DFT results

InAl₂BN₄ [#111] by DD-PBE0 → computed bandgap energy 3.40 eV
Cu₂B₂S₃Se [#5] by DD-RSH-CAM → computed bandgap energy 2.93 eV
Ba₃MoO₆ [#12], -1% (010) biaxial strain by PBE0+SOC → computed bandgap energy 4.08 eV
zinc-blende GaSb [#216], +3.6% shear deformation between [001] and [110] by PBE0 → computed bandgap energy 1.30 eV [experimental value: unstrained GaSb (ZnS type, F-43m): band gap 0.7 eV (298 K)]
Y₃Sc₂In₂N₇ [#166] by PBE0 → computed bandgap energy 2.41 eV
Ag2O [Cmcm] by HSEsol → computed bandgap energy 0.84 eV [experimental value: Ag2O (Pn-3m): band gap 1.2 eV (approximate value)]
Zn₂SSe [#115] by GW (G0W0 from PBEsol) → computed bandgap energy 2.65 eV
CdGaSbTe [#160], +0.75% (0001) biaxial strain by DFT-LDA → computed bandgap energy 0.00 eV
Li₂GeMoN₄ [#82], +1% (001) biaxial strain by DD-RSH-CAM → computed bandgap energy 3.44 eV
TiSi₃C₄ [#25], +1% (001) biaxial strain by HSE → computed bandgap energy 2.23 eV
Au₃VTe₄ [#215], cell parameters taken from Ag₃VTe₄ by rev-vdW-DF2 → computed bandgap energy 0.39 eV
CsCl₂ [#12] by BEEF-vdW → computed bandgap energy 2.26 eV
MgCdZnTeSe₂ [#6] by GGA-PBEsol → computed bandgap energy 0.94 eV
MgZn4S4Se [Imm2] by r²SCAN → computed bandgap energy 2.57 eV
Pb₂AsI [#166] by HSE → computed bandgap energy 0.00 eV
AcBr₂I [#63], uniaxial ε_[010] = +3%, ε_⊥ = 0 by PBE0 → computed bandgap energy 4.51 eV